DFT results

amorphous SiO$_{2}$ with 4.1 OH/nm², reaction O-H* + RuO4 → O-RuO3(OH)* at a full inhibitor layer of methanesulfonic acid (bound by MeSO3H + OH* → CH3SO3* + H2O; 3.4 per nm²), A = 1.45 nm² per cell by r²SCAN+rVV10 (remark: one patch of a glass that a learned potential made; the slab has a lower form) → net Bader charge of the reacting H atom at the TS 0.66 e, net Bader charge of the reacting Ru atom at the TS 2.41 e
(CH3)3CN adsorbed on Si-terminated tetragonal MoSi2(112) precovered with 7.3 N per nm², 1.24 nm² cell by optB88-vdW//rev-vdW-DF2 (remark: the same calculation in rev-vdW-DF2 missed its lab check on clean surfaces; the surface itself rearranges; an adsorbed state may be short-lived; the layer has a lower arrangement that the search missed; may include a further rebuilding of the surface) → ΔE$_{form}$ with CH$_{4}$, NH$_{3}$ and H$_{2}$ gases as the energy reference 1.97 eV, adsorption energy relative to that on the clean surface (positive = destabilized) 0.38 eV
gas-phase addition of SiH$_{4}$ to MoOF$_{4}$ to form Mo(SiH$_{3}$)(OH)F$_{4}$ by ωB97X-D3(BJ) → molar activation entropy from infinitely separated reactants along the singlet reaction path at 1 bar and 298 K -136.1 J/(mol K), zero-point energy correction to the activation enthalpy from separated reactants (singlet pathway) -0.2 kJ mol⁻¹
Cu (Fm-3m), Re on Cu's site at the 1/2⟨110⟩ 60° dislocation, Burgers vector 1/2⟨110⟩, line along ⟨110⟩, glide plane (111), one defect per 7.6 Å of line by r²SCAN on PBEsol geometries (remark: this method missed its lab check) → E$_{b}$ to the dislocation, positive if attractive 0.08 eV
aqueous conversion of [Bi(C2H3N3)(OH)(H2O)4]²⁺ (pentagonal pyramidal, singlet, ligand bound by 1 ring N, protonated at ring N) to [Bi(C2H3N3)(OH)(H2O)3]²⁺ (square pyramidal, singlet, ligand bound by 1 ring N, protonated at ring N), balanced by liquid water; ligand, in any protonation state: 1,2,4-triazole by PBE0-D3(BJ)/SMD//B3LYP-D4 with no outer waters (remark: not checked against measurements) → standard-state Gibbs free energy change (25 °C) -5.0 kJ mol⁻¹
an interstitial H2 molecule in amorphous Ga-Zn oxide (Ga:Zn = 1:1), mean over sites beside voids by HSE06 (relaxed in HSE06) + transition-state theory with r²SCAN prefactors (remark: a learned potential made the glass; not checked against measurements) → log10 of the lowest-barrier hop rate per second for H$_{2}$ migration, charge 0, at 100 °C 1.6, log10 of the lowest-barrier hop rate per second for H$_{2}$ migration, charge 0, at 250 °C 4.6, log10 of the lowest-barrier hop rate per second for H$_{2}$ migration, charge 0, at 400 °C 6.3
gas-phase reaction PEt3 → PEt2 + Et by ωB97M-V//PBE0-D3(BJ) → bond dissociation enthalpy at 298 K 300.2 kJ mol⁻¹, reaction free energy at 298 K and 1 bar 241 kJ mol⁻¹, reaction free energy at 500 K and 1 bar 201 kJ mol⁻¹, reaction free energy at 700 K and 1 bar 161 kJ mol⁻¹
zinc-blende Si$_{0.5}$Ge$_{0.5}$, vacancy–hydrogen defect pair (V$_\text{Si}$–H$_\text{i}$), atomically ordered alloy, C_3v-symmetric defect with q = +1 by RPBE at r²SCAN's lattice (remark: the cell may be too small) → H-Ge bond distance at the defect in the 64-site cell with one k-point 1.551 Å
amorphous Al2O3 on monolayer MoS2, O atom (bonded to 2 Al at 1.71 to 1.72 Å with an angle of 116°; 1.4 Å into the amorphous Al2O3 from the interface) in a stack by HSE06 on HSE06+D3(BJ) geometries (remark: one small model of the interface) → ground-state intrinsic atomic orbital charge q$_{IAO}$ of O -0.97 e
B4 zinc oxide, nitrogen–nitrogen defect pair (N$_\text{O}$–N$_\text{O}$), ground-state configuration in each charge state by r2SCAN (remark: not checked against measurements) → P$_{min}$ (q = -1, E$_{F}$ at VBM), lowest principal value of the elastic dipole tensor P$_{ij}$ (P > 0 for expansion) -2.4 eV, middle principal elastic dipole moment at charge -1, Fermi level at VBM (sign convention: positive expands the crystal) 0.6 eV, P$_{1}$ in the -1 charge state for E$_{F}$ = E$_{v}$ (elastic dipole principal values ordered P$_{1}$ ≥ P$_{2}$ ≥ P$_{3}$, positive for dilatation of the crystal) 1.5 eV
wurtzite GaN with Si on 12.5% of the cation sites and compensating vacancies on 4.17% of the cation sites, stress-free, one quasi-random Ga40Si6N48 cell by HSE06 on r²SCAN+rVV10 geometries (remark: this method missed its lab check) → calculated energy gap (counting any defect levels) 2.56 eV
pristine Ir(111), Cl atom (in Cl3Ge; bonded to Ge) of reacted GeCl4 (split into Cl3Ge (on Ir) and Cl (on Ir)), coverage 0.98 × 10¹⁴ cm⁻² by r²SCAN ΔSCF on r²SCAN+rVV10 geometries (remark: not checked against measurements; other products may be lower) → initial-state Cl 2p3/2 chemical shift referenced to Ge-bonded Cl in the free GeCl$_{4}$ molecule, after adding the surface's pre-adsorption work function 0.04 eV
gas-phase reaction Mg(iPr)2 → MgH(iPr) + propene by PBE0-D3(BJ) → modulus of the imaginary harmonic frequency of the transition structure 811 1/cm, length of the C-H bond being cleaved at the first-order saddle point 1.656 Å, length of the Mg-C bond being cleaved at the first-order saddle point 2.237 Å, length of the incipient Mg-H bond at the first-order saddle point 1.804 Å
Cu atom inserted into amorphous WSi$_{2}$, initial guess: largest voids, structure relaxed, mean across sites by RPBE on r²SCAN geometries (remark: not checked against measurements; a learned potential made the glass) → heat of solution relative to bulk Cu 0.04 eV
an isolated pair of neutral Sn and Ta atoms, lowest electronic state found, spin-unrestricted by scalar-relativistic LDA (remark: unlike r2SCAN's) → net unpaired electron count at an internuclear distance of 1.6 Å 1, net unpaired electron count at an internuclear distance of 2.4 Å 1
hexagonal lanthanum oxide (P$\bar{3}$m1), fluorine on the oxygen site, charge 0, spin 1/2, on the O site with 6 La at a mean 2.73 Å, about C3v symmetry, nucleus: La with 7 O at 2.31 to 2.76 Å, 3.97 Å from the atom with the most spin, mean of 3 alike by HSE06 (remark: hardly checked against measurements for such a metal; this charge is never the stable one; the defect's images may have set the spin's place; the orbital term is left out, and may be large; the isotropic part lacks core polarization) → eigenvalue of the ¹³⁹La hyperfine interaction tensor with the smallest absolute value 13.9 MHz, ¹³⁹La A-tensor principal component (intermediate in magnitude) 14.3 MHz, ¹³⁹La A-tensor principal component (largest in magnitude) 15.0 MHz
In at the coincidence interface of Cu(111) with Ta-terminated trigonal Ta2N(0001), one solute atom per 0.72 nm², matched at 13:9 surface cells, rotated by 13.9°, Ta2N strained by -1.2% and -1.2% by PBEsol (remark: not checked against measurements; an idealized interface, with no sites tried inside the Ta2N) → E$_{seg}$ at the most favorable segregation site, relative to a substitutional site in bulk Cu (negative if bound) -0.25 eV
surface reaction CCHCHCHC* + O* ⟶ CCHCCHC* + OH* on the Ni(111) slab by r²SCAN+rVV10//rev-vdW-DF2 (remark: not checked against measurements) → energy of reaction with all species adsorbed separately 0.61 eV
N DB with three Al back bonds near the Al$_{2}$O$_{3}$/(0001) Al$_{0.25}$Ga$_{0.75}$N interface, interface 2 (Al$_{2}$O$_{3}$ on N-polar Al$_{0.25}$Ga$_{0.75}$N(000$\bar{1}$)), 1.3 Å into the Al$_{0.25}$Ga$_{0.75}$N by r2SCAN (remark: one site in one model; the same calculation in HSE06 failed its lab check on Si and SiC) → effective correlation energy U_eff at charge state 0 0.83 eV
amorphous HfO$_{2}$ with 6.7 OH/nm², reaction O-H* + HfCp(NMe2)3 → O-Hf(C5H5)(NMe2)2* + HNMe2 (HfCp(NMe2)3 = (cyclopentadienyl)tris(dimethylamido)hafnium) at a full inhibitor layer of CF3COOH (bound by CF3COOH + OH* → C2O2F3* + H2O; 4.2 per nm²), at a gas pressure of 10 Pa, in a 1.19 nm² simulation cell by transition-state theory on ωB97M-V//r²SCAN+rVV10 (remark: not checked against measurements; a surface atom is drawn up, over an unknown barrier; an unconfirmed saddle; one patch of a glass that a learned potential made; with estimated vibrations) → log10(k_−1/s⁻¹) for the reverse step at 250 °C 1.9
GeH$_{4}$ on O-precovered Ru(0001) (quarter monolayer, hcp hollows, 2×2 periodicity), coverage 0.99 per nm², reacted: split into GeH3 (on Ru) and H (on Ru), 1 Ge-H bond opened by r²SCAN+rVV10 → shortest Ge(adsorbate)-Ru(surface) bond length 2.50 Å, shortest H(adsorbate)-Ru(surface) bond length 1.71 Å
gaseous PdH(acac)⁺, doublet, rearranged, cation of: (acetylacetonato)hydridopalladium by ωB97X-D3(BJ) → Hirshfeld charge q(Pd) 0.62 e, Hirshfeld ρ$_{s}$(Pd) 0.88
single N-for-O substitution in an amorphous oxide with cation composition In:Ga:Zn = 3:1:2, O site, original bond lengths Zn–O 1.93 Å, In–O 2.17 Å, Zn–O 2.22 Å, In–O 2.26 Å, E$_{F}$ at the CBM, referenced to ½N$_{2}$ and ½O$_{2}$ by r2SCAN (remark: a learned potential made the glass; not checked against measurements, and a related check on crystals missed; one site in one model) → formation energy in charge state +1 5.18 eV, formation energy in charge state -1 4.59 eV
amorphous In-Ga-Zn oxide (In:Ga:Zn = 5:1:6), Zn atom (with a share of the trapped electrons; neighbours O at 1.90, 1.93 and 2.05 Å; nearest metal In at 2.64 Å; 4.1 Å from the defect) at interstitial H (charge -1; as a hydroxyl; nearest metals Zn at 2.1 Å, In at 2.4 Å, Zn at 2.5 Å, Zn at 2.6 Å and Zn at 2.9 Å) by HSE06 ΔSCF on r²SCAN geometries (remark: not checked against measurements; a learned potential made the glass; the structure isn't a minimum in HSE06; it may ionize in a larger cell; metals trap two of the electrons, and in HSE06 such forms are almost never as stable as charge +1; includes a lasting rearrangement of the glass; without the cell's charged background, about 0.2 eV higher per unit of positive charge) → Zn 2p core-level shift (CLS) from the mean Zn binding energy in the pristine film -0.38 eV